At the HISS level, a C_3≡Si• defect near the interface of SiO2 on the polar faces of 4H-SiC (0.8 Å into the 4H-SiC from interface 1, the Si face, (0001), of 4H-SiC against SiO2, total charge 0, reaction: Si• + NH3 → Si-NH2 + H) (remark: one path at one site in one model; an end point may not be fully relaxed; not checked against measurements) shows a final-state energy relative to the isolated neutral dangling bond and gas-phase NH3 of 2.18 eV.
According to HSE, molecular O2 at an interstitial site in a-Ga-Zn-O (Ga:Zn atomic ratio 1:2) (EF at CBM, vs. O2(g), site bordering a void, molecular O2 with S = 1 for q = 0, one O without metal bonds, the other with O–Zn bond length 2.48 Å) (remark: a learned potential made the glass; not checked against measurements, and a related check on crystals missed; without dispersion; one site in one model; includes a lasting rearrangement of the glass) has a formation energy of the defect in the 0 charge state of 0.33 eV and a formation energy of the defect in the -2 charge state of -1.08 eV.
According to PBEsol on r2SCAN+rVV10 geometries, a shorted MIM capacitor with a wurtzite Al0.67Sc0.33N(0001) dielectric and Al(111) electrodes (8 cation planes thick, ordered alloy with zigzag chains of the rarer cation, fcc Al strained to fit the film, abrupt single-domain model, with 1/3 N added for each outermost cation at its top interface, polarized away from the top interface) (remark: not checked against measurements; an electrode reconstructed; an electrode reconstructed in the reference capacitor) has a top-interface n-type SBH change from its stoichiometric value of -0.13 eV.
At the GGA-PBEsol level, rutile-phase TiO2 containing 2 Al in place of Ti and 1 vacant O site per 16 formula units (min-energy config. found, (101) film, 50% of full strain to RuO2 lattice, SG P1, ideal rutile axes) (remark: not checked against measurements; the rutile cell can't hold a distortion that may lower it; for one orientation of the dopants) shows a lattice parameter a of 4.591 Å, a lattice parameter b of 4.523 Å, a unit cell parameter c of 2.939 Å, a volume per formula unit of 30.51 Å3 and a maximum lattice angle deviation from 90° of 1.1 deg.
According to GGA-PBEsol, B-doped wurtzite AlN with B on 12.5% of cation sites (σ = 0, single SQS configuration, Al42B6N48) has a clamped static relative permittivity perpendicular to the c axis of 8.81 and an εzz (static, z ∥ c) at constant strain of 10.33.
At the transition-state theory on PBE0-D3(BJ) level, the gas-phase reaction Ir(C5Me5)(CO)2 + NH3 → Ir(NH2)(CO)2 + C5Me5H (remark: not checked against measurements; the saddle lies below the separated products; the barrier from the reactants' complex may be much higher) shows a log10 k_eff (s⁻¹) per molecule at 100 Pa co-reactant pressure and 200 °C of -13.0, a log10 k_eff (s⁻¹) per molecule at 100 Pa co-reactant pressure and 300 °C of -10.4 and a log10 k_eff (s⁻¹) per molecule at 100 Pa co-reactant pressure and 400 °C of -8.6.
According to r2SCAN+rVV10, layered hexagonal (held flat) AlN with Dy on 4.17% of the cation sites (stress-free, one quasi-random Al46Dy2N48 cell) has an effective coordination number of aluminum of 4.6, an average first-shell bond length of Al of 1.950 Å, an effective coordination number of dysprosium of 4.9, an average first-shell bond length of Dy of 2.190 Å, an effective coordination number of nitrogen of 4.5 and an average first-shell bond length of N of 1.955 Å.
According to CCSD(T)//ωB97X-D3(BJ), gaseous GaOBr (name: bromooxogallium) (remark: not checked against measurements) has a vertical IP of 10.33 eV, an AIE of 10.10 eV, an EA_v of 0.82 eV, an adiabatic electron affinity of 1.78 eV and a vertical electron detachment energy of the anion of 2.79 eV.
At the scalar-relativistic ωB97M-V level, an isolated neutral F–Sc atom pair (lowest-energy state found, with respect to the isolated atoms) (remark: not checked against measurements) shows a pair potential V(r) at r = 0.125 Å of 9526.1 eV, a pair potential V(r) at r = 0.15 Å of 6978.2 eV, a pair potential V(r) at r = 0.2 Å of 4046.1 eV, a pair potential V(r) at r = 0.25 Å of 2524.2 eV, a pair potential V(r) at r = 0.3 Å of 1678.8 eV and a pair potential V(r) at r = 0.35 Å of 1180.7 eV.
According to transition-state theory on rev-vdW-DF2//r2SCAN+rVV10, the reaction O-H* + Mo(PhEt)2 → O-Mo(PhEt)(PhEt·H)* (Mo(PhEt)2 = bis(ethylbenzene)molybdenum) on OH-terminated amorphous SiO2 (4.1 OH nm⁻²) (1.45 nm² periodic slab, gas held at 10 Pa) (remark: this method missed its lab check on sticking probabilities; a lower path may exist; an approximate top, which may be no true saddle; one patch of a glass that a learned potential made; the product can fall back, so it assumes a further step that takes 1 s; the slab has a lower form) has a log10 of the net rate per site in s⁻¹ at 150 °C, ignoring competing reactions of -4.7, a log10 of the net rate per site in s⁻¹ at 250 °C, ignoring competing reactions of -6.8, a log10 of the net rate per site in s⁻¹ at 350 °C, ignoring competing reactions of -8.2 and a log10 of the net rate per site in s⁻¹ at 450 °C, ignoring competing reactions of -9.2.
At the HSE06 + Boltzmann transport with a constant mean free path level, Nb2B3 (Cmcm) (r2SCAN structure, axes c < a < b) (remark: the same calculation in r2SCAN missed its lab check) shows an ordinary RH at 295 K (H ∥ a, low-field limit, negative if electron-like) of -0.521 ×10⁻¹⁰ m³/C, a weak-field ordinary Hall coefficient at 295 K with the magnetic field along the b axis of -0.150 ×10⁻¹⁰ m³/C, an ordinary weak-field Hall coefficient at 295 K with the field along the c axis (negative for electron-like carriers) of -0.811 ×10⁻¹⁰ m³/C and a direction-averaged ordinary low-field Hall coefficient RH at 295 K (negative for electrons) of -0.494 ×10⁻¹⁰ m³/C.
At the rev-vdW-DF2 level, CCHCCHCO adsorbed on the Ru(0001) surface shows a d_min(C–Ru), adsorbate C to surface Ru of 2.00 Å, a d_min(O–Ru), adsorbate O to surface Ru of 2.11 Å, a length of the longest C-C bond within the adsorbed species of 1.46 Å, a C–H bond distance in the adsorbate of 1.10 Å and a C–O bond distance in the adsorbate of 1.31 Å.
According to ωB97M-V//ωB97X-D3(BJ), the gas-phase dissociation i-C3F7⁺ → CF3CCF3 + F⁺ (parent molecule: heptafluoroisopropyl radical) (remark: not checked against measurements) has a 0 K dissociation energy of 12.70 eV.
At the rev-vdW-DF2 level, SiH2Cl* dissociation to SiHCl* + H* at the (110) surface of tungsten (remark: this method missed its lab check) shows a barrier height from the adsorbed reactant to the transition state of 0.03 eV.
According to r2SCAN on r2SCAN+rVV10 geometries, an O atom (bonded to C; O-C 1.14 Å; one of 3 alike) of intact adsorbed Mo(CO)6 on Mo(110) surface with a 1/2 ML (2×1) oxygen overlayer in threefold sites (adsorbate coverage of 0.89 per nm²) (remark: at best metastable, as a reacted form is lower) has a net Bader charge of the oxygen atom in the ground state of -1.13 e, a Bader charge on core-ionised O, counting the hole's positive charge of -0.71 e, an increase in the adsorbate's Bader electron population with the core hole (an overestimate of the charge transfer) of 0.69 and a full span of initial-state O 1s XPS shifts within the set of like atoms (highest − lowest) of 0.08 eV.
According to r2SCAN+rVV10, the reaction Si-Si + HF → Si-F + H-Si of one molecule with one Si-Si bond in amorphous SiOₓ with x = 1.75 (modelled as Si40O70) (at one 2.32 Å bond picked as typical, with the attacked Si bonded to 3 O and 1 Si, and the leaving Si to 3 O and 1 Si at angles of 104°, 114° and 115° to the bond, in the product) (remark: the glass is a bond-switching model) has a distance between the attacked and leaving Si atoms of 3.86 Å, a r(Si_attacked–F_molecule) of 1.58 Å, a distance between the attacking molecule's fluorine and the transferring hydrogen of 4.34 Å and a separation between the departing silicon and the hydrogen being transferred of 1.47 Å.
At the r2SCAN+rVV10 level, the reaction Al* + 3 F* + pyridine(g) → Al vacancy + AlF3(py)(g) (py = pyridine) at a top Al atom (originally bonded to 3 F and 3 O) on α-Al2O3(0001) slab with a fluorinated surface holding 10.2 F per nm² (reconstructed surface, 1.37 nm² cell) (remark: not checked against measurements; the starting site has a lower form; the surface has many rebuilt forms, and lower ones may exist) shows an overall reaction energy per atom removed of 2.72 eV.
At the rev-vdW-DF2 level, RuO4 adsorbed on Al-terminated RuAl(100) precovered with 22.3 Ru per nm² (periodic surface cell of 1.07 square nanometres) (remark: this method missed its lab check on clean surfaces; the program warned about an electronic state; it may split as it lands; the surface itself rearranges; the layer is metastable) shows a weakening of adsorption relative to the clean surface (positive if weaker) of -0.58 eV.
At the scalar-relativistic MP2 level, an isolated neutral S–Ni atom pair (lowest-energy state found, with respect to the isolated atoms) (remark: not checked against measurements; less sure, as one determinant describes the pair poorly) shows a pair potential V(r) at r = 0.6 Å of 493.1 eV and a pair potential V(r) at r = 1.8 Å of -2.860 eV.
At the ωB97M-V//r2SCAN+rVV10 level, the reaction Zr* + F* + Al(CH3)3(g) → Zr(CH3)* + AlF(CH3)2(g) at a top Zr atom (originally bonded to 6 F) on β-ZrF4(100) (1.54 nm² cell) (remark: not checked against measurements) shows a reaction energy for uptake of the ligand of 0.24 eV.
At the r2SCAN+rVV10//PBE0-D3(BJ) level, the gas-phase reaction BH2OH → BH2O + H (remark: not checked against measurements) shows a reaction enthalpy at 298 K of 387.5 kJ mol⁻¹.
According to HSE06-D3(BJ)//r2SCAN+rVV10, the etch step F2(g) → F (on a further Si and a further Si) + F (on its neighbour Si), with the surface's Si-Si parted (the first reaction of F2 near the Ge-Si back bond of (*Si)2(*SiH)GeH; Ge in place of the reacting Si atom) on mono-H-terminated Si(100)-(2×1) (one H bonded to each dimer atom) (in-plane supercell area: 1.18 nm2) (remark: not checked against measurements) has a reaction energy from the separated reactants to the product of -5.35 eV.
According to scalar-relativistic r2SCAN, an isolated neutral Si–Ga atom pair (lowest-energy spin-unrestricted solution found) has a ⟨S²⟩ at 1.1 Å of 0.76, a ⟨S²⟩ at 1.2 Å of 0.76, a ⟨S²⟩ at 1.3 Å of 0.76, a ⟨S²⟩ at 1.4 Å of 0.76, a ⟨S²⟩ at 1.5 Å of 0.76 and a ⟨S²⟩ at 1.6 Å of 0.76.
According to r2SCAN-D4//PBE0-D3(BJ), the gas-phase reaction Cr(acac)3 + NH3 → Cr(NH2)(acac)2 + Hacac (acac: acetylacetonato) (remark: not checked against measurements) has a reaction enthalpy at 298 K of 158.8 kJ mol⁻¹.
According to DFT-LDA, a 4-layer stack of H-MoTe2 in AbA CaC AbA BcB stacking (atomic planes listed from the bottom, A/B/C for anions and a/b/c for cations) (remark: not checked against measurements) has a ⟨φ⟩_2 − ⟨φ⟩_1 (layer averages of the electrostatic potential at the atoms, numbered from the lowest layer) of 75.5 mV, a ⟨φ⟩_3 − ⟨φ⟩_2 (layer averages of the electrostatic potential at the atoms, numbered from the lowest layer) of -65.1 mV and a ⟨φ⟩_4 − ⟨φ⟩_3 (layer averages of the electrostatic potential at the atoms, numbered from the lowest layer) of -79.6 mV.
According to optB88-vdW//rev-vdW-DF2, the reaction SiH2CH3* → SiHCH3* + H* on Si-terminated PtSi(011) (axes b < a < c) (remark: the same calculation in rev-vdW-DF2 missed its lab check) has a barrier height from the adsorbed reactant to the transition state of 0.72 eV.
According to ωB97X-D3(BJ), gaseous Rh(O)H2⁻ (singlet, anion of: dihydridooxorhodium) has a Hirshfeld atomic charge of Rh of -0.10 e, a Hirshfeld atomic charge of O of -0.55 e and a partial charge per H atom (Hirshfeld) of -0.17 e.
At the LAK ΔSCF on r2SCAN geometries level, the O atom (of those within 4 Å) whose 1s level changes most at an O vacancy holding one H (charge -1; with two electrons trapped on metals) in In-Ga-Zn oxide (amorphous, 1:1:2 metal atomic ratio) (remark: not checked against measurements; a learned potential made the glass; most sites may ionize in a larger cell; most sites include a lasting rearrangement of the glass; most sites are probably less stable than at charge +1) shows a site-to-site variation (1σ) in the O 1s core-level shift across 13 sites of 0.67 eV.
At the RPBE//r2SCAN+rVV10 level, the reaction OH(surface) + HF(g) → F(surface) + H2O(g) on (0001) surface of GaN, three quarters of its topmost gallium atoms capped by OH and the remainder by H2O, after exchanging 2.9 OH per square nanometer for fluorine (in-plane supercell area: 1.05 nm2) (remark: not checked against measurements; the polar slab has an unscreened field; the starting surface has a lower form) shows a coverage-averaged reaction energy, 0 → this coverage of -0.42 eV and a mean ΔE_rxn from 1.0 nm⁻² up to this coverage of -0.39 eV.
According to LAK on r2SCAN geometries, an O atom (bonded to 1 In, 1 Ga and 2 Zn; 3.39 Å from the defect) at an O vacancy (charge +2; the missing O was bonded to 1 In and 3 Zn; nearest metals Zn at 1.8 Å, Zn at 2.7 Å, In at 3.1 Å, Zn at 3.5 Å and Ga at 3.6 Å) in In-Ga-Zn oxide (amorphous, 2:1:2 metal atomic ratio) (remark: such values missed their lab check; a learned potential made the glass; includes a lasting rearrangement of the glass; the sign means little, as η is near 1) has a C_Q(¹⁷O) of -2.59 MHz.
At the rev-vdW-DF2 level, CHCHO* → HCO* + CH* on Ir(211) (remark: not checked against measurements) shows a ΔrE for separately adsorbed species of -0.44 eV.
At the PBE0-D3(BJ)//ωB97X-D3(BJ) level, ion-pair production in the gas phase (e + GeF4(NH3) → GeF3(NH3)⁺ + F⁻ + e) (remark: not checked against measurements) shows an Eth (thermochemical, 0 K) of 8.93 eV.